crystal; system; method; remark; result
α-Al2O3 (surface orientation (0001), no adsorbates); ordered monolayer of the thiol C11H24OS (R-SH → RS* + H*, R = 11-hydroxyundecyl, H* on a surface anion), packing density 3.41 molecules/nm², 2 per supercell; optB88-vdW on rev-vdW-DF2 geometries; not checked against measurements; reaction energy per molecule (from the uncoated surface and the gas, negative if favourable) -2.80 eV
bare (110)-oriented tungsten surface; ordered monolayer of the thiol C12H23F3S (R-SH → RS* + ½ H2, R = 12,12,12-trifluorododecyl), packing density 4.72 molecules/nm², 1 per supercell; optB88-vdW on rev-vdW-DF2 geometries; not checked against measurements; reaction energy per molecule (from the uncoated surface and the gas, negative if favourable) -3.71 eV
bare (110)-oriented molybdenum surface; ordered monolayer of the thiol C11H24S (R-SH → RS* + ½ H2, R = undecyl), packing density 3.58 molecules/nm², 1 per supercell; rev-vdW-DF2; not checked against measurements; "reaction energy per molecule (from the uncoated surface and the gas, negative if favourable) -3.38 eV; reaction energy per area (from the uncoated surface and the gas, negative if favourable) -12.1 eV/nm²; work function of the uncoated surface 4.82 eV"
clean monoclinic HfO2(-111); ordered monolayer of the thiol C4H10S (R-SH → RS* + H*, R = butyl, H* on a surface anion), packing density 2.29 molecules/nm², 1 per supercell; optB88-vdW on rev-vdW-DF2 geometries; not checked against measurements; reaction energy per molecule (from the uncoated surface and the gas, negative if favourable) -1.94 eV
α-cristobalite SiO2(101) with 4.9 single silanols per nm²; ordered monolayer of the silanetriol C7H10O3Si (O-H* + R-Si(OH)3 → O-Si(OH)2R* + H2O, R = benzyl), 4.9 molecules per nm², 2 per cell; r2SCAN+rVV10 on rev-vdW-DF2 geometries; "not checked against measurements; the silanes aren't cross-linked"; reaction energy per molecule (from the uncoated surface and the gas, negative if favourable) -0.95 eV
bare Cu(111); ordered monolayer of the alkyne C12H5F17 (R-C≡CH → RCC* + ½ H2, R = 1H,1H,2H,2H-perfluorodecyl), 3.64 molecules per nm², 2 per cell; BEEF-vdW on rev-vdW-DF2 geometries; not checked against measurements; "reaction energy per molecule (from the uncoated surface and the gas, negative if favourable) -1.06 eV; work function of the uncoated surface 4.97 eV"
clean monoclinic ZrO2(-111); ordered monolayer of the sulfonic acid C18H38O3S (R-SO3H → RSO3* + H*, R = octadecyl, H* on a surface anion), packing density 4.51 molecules/nm², 2 per supercell; optB88-vdW on rev-vdW-DF2 geometries; not checked against measurements; reaction energy per molecule (from the uncoated surface and the gas, negative if favourable) -4.39 eV
bare (111)-oriented gold surface; ordered monolayer of the thiol C12H26S (R-SH → RS* + ½ H2, R = dodecyl), packing density 4.58 molecules/nm², 1 per supercell; BEEF-vdW on rev-vdW-DF2 geometries; "not checked against measurements; without the metal adatoms that real thiolates bind; without the herringbone reconstruction"; reaction energy per molecule (from the uncoated surface and the gas, negative if favourable) -0.83 eV